First-principles data

| Formula | Theory | Remark | Result |
|---|---|---|---|
| amorphous Zn50Ge30W20 oxide | r2SCAN+rVV10 | a learned potential made the glass | mean Born effective charge (BEC) on germanium atoms 3.49 e; mean Born effective charge (BEC) on oxygen atoms -1.88 e; mean Born effective charge (BEC) on tungsten atoms 5.02 e; mean Born effective charge (BEC) on zinc atoms 2.25 e |
| AsSe glass (atomic ratio As:Se = 16:84) | r2SCAN+rVV10 | a learned potential made the glass | mean Born effective charge (BEC) on arsenic atoms 1.60 e; mean Born effective charge (BEC) on selenium atoms -0.30 e |
| amorphous La49Hf26Ba25 oxynitride with 13% N | r2SCAN+rVV10 | a learned potential made the glass | mean Born effective charge (BEC) on barium atoms 2.75 e; mean Born effective charge (BEC) on hafnium atoms 4.22 e; mean Born effective charge (BEC) on lanthanum atoms 4.01 e; mean Born effective charge (BEC) on nitrogen atoms -3.06 e; mean Born effective charge (BEC) on oxygen atoms -2.59 e |
| SiC:H glass (31 at.% Si, 43 at.% C and 26 at.% H, mass density 2.373 g cm⁻³) | r2SCAN+rVV10 | a learned potential made the glass | mean Born effective charge (BEC) on carbon atoms -1.80 e; mean Born effective charge (BEC) on hydrogen atoms -0.05 e; mean Born effective charge (BEC) on silicon atoms 2.51 e |
| Zr–Hf–La–O–N glass (21 at.% Zr, 13.8 at.% Hf, 2.6 at.% La, 40.7 at.% O and 21.9 at.% N) | r2SCAN+rVV10 | a learned potential made the glass | mean Born effective charge (BEC) on hafnium atoms 4.88 e; mean Born effective charge (BEC) on lanthanum atoms 4.39 e; mean Born effective charge (BEC) on nitrogen atoms -3.33 e; mean Born effective charge (BEC) on oxygen atoms -2.72 e; mean Born effective charge (BEC) on zirconium atoms 5.01 e |
| GeAsSbSe glass (atomic ratio Ge:As:Sb:Se = 26:5:13:56) | r2SCAN+rVV10 | a learned potential made the glass | mean Born effective charge (BEC) on arsenic atoms 0.43 e; mean Born effective charge (BEC) on germanium atoms 2.22 e; mean Born effective charge (BEC) on antimony atoms 2.67 e; mean Born effective charge (BEC) on selenium atoms -1.72 e |
| Al–Si–Hf–O–N glass (21.7 at.% Al, 14.6 at.% Si, 5.4 at.% Hf, 29.1 at.% O and 29.1 at.% N) | r2SCAN+rVV10 | a learned potential made the glass | mean Born effective charge (BEC) on aluminum atoms 2.82 e; mean Born effective charge (BEC) on hafnium atoms 4.42 e; mean Born effective charge (BEC) on nitrogen atoms -2.44 e; mean Born effective charge (BEC) on oxygen atoms -2.09 e; mean Born effective charge (BEC) on silicon atoms 3.20 e |
| Si–B–O–N glass (23 at.% Si, 18.8 at.% B, 26.2 at.% O and 32 at.% N) | r2SCAN+rVV10 | a learned potential made the glass | mean Born effective charge (BEC) on boron atoms 2.04 e; mean Born effective charge (BEC) on nitrogen atoms -2.08 e; mean Born effective charge (BEC) on oxygen atoms -1.79 e; mean Born effective charge (BEC) on silicon atoms 3.25 e |
| Si–O–N glass (41 at.% Si, 13 at.% O and 46 at.% N) | r2SCAN+rVV10 | a learned potential made the glass | mean Born effective charge (BEC) on nitrogen atoms -2.36 e; mean Born effective charge (BEC) on oxygen atoms -2.01 e; mean Born effective charge (BEC) on silicon atoms 3.28 e |
| Si–Al–O–N glass (22 at.% Si, 19.5 at.% Al, 29.3 at.% O and 29.3 at.% N) | r2SCAN+rVV10 | a learned potential made the glass | mean Born effective charge (BEC) on aluminum atoms 2.78 e; mean Born effective charge (BEC) on nitrogen atoms -2.28 e; mean Born effective charge (BEC) on oxygen atoms -1.96 e; mean Born effective charge (BEC) on silicon atoms 3.21 e |
| GeSiSeS glass (atomic ratio Ge:Si:Se:S = 5:26:56:13) | r2SCAN+rVV10 | a learned potential made the glass | mean Born effective charge (BEC) on germanium atoms 2.25 e; mean Born effective charge (BEC) on sulfur atoms -1.38 e; mean Born effective charge (BEC) on selenium atoms -0.95 e; mean Born effective charge (BEC) on silicon atoms 2.31 e |
| Ta–Ti–Hf–O glass (22.2 at.% Ta, 4.1 at.% Ti, 3.3 at.% Hf and 70.4 at.% O) | r2SCAN+rVV10 | a learned potential made the glass | mean Born effective charge (BEC) on hafnium atoms 5.35 e; mean Born effective charge (BEC) on oxygen atoms -2.53 e; mean Born effective charge (BEC) on tantalum atoms 6.28 e; mean Born effective charge (BEC) on titanium atoms 5.02 e |
| In–Ge–Sn–Si–O glass (21 at.% In, 8.1 at.% Ge, 4.8 at.% Sn, 2.9 at.% Si and 63.2 at.% O) | r2SCAN+rVV10 | a learned potential made the glass | mean Born effective charge (BEC) on germanium atoms 3.49 e; mean Born effective charge (BEC) on indium atoms 3.30 e; mean Born effective charge (BEC) on oxygen atoms -2.00 e; mean Born effective charge (BEC) on silicon atoms 3.27 e; mean Born effective charge (BEC) on tin atoms 3.91 e |
| amorphous La59Si30Zr11 oxide | r2SCAN+rVV10 | a learned potential made the glass | mean Born effective charge (BEC) on lanthanum atoms 4.07 e; mean Born effective charge (BEC) on oxygen atoms -2.28 e; mean Born effective charge (BEC) on silicon atoms 3.21 e; mean Born effective charge (BEC) on zirconium atoms 4.59 e |
| amorphous Si57B25P18 oxide | r2SCAN+rVV10 | a learned potential made the glass | mean Born effective charge (BEC) on boron atoms 2.35 e; mean Born effective charge (BEC) on oxygen atoms -1.56 e; mean Born effective charge (BEC) on phosphorus atoms 3.43 e; mean Born effective charge (BEC) on silicon atoms 3.30 e |
| amorphous Ta75Ti25 oxide | r2SCAN+rVV10 | a learned potential made the glass | mean Born effective charge (BEC) on oxygen atoms -2.58 e; mean Born effective charge (BEC) on tantalum atoms 6.36 e; mean Born effective charge (BEC) on titanium atoms 5.29 e |